We ran r²SCAN on tetragonal MgBa2Te2I2 (No. 139) and found that its lowest optical phonon at the zone centre (negative if imaginary) is -41.73 cm⁻¹, its mean electronic relative permittivity is 4.838 and its long-wavelength refractive index (mean over directions) is 2.200.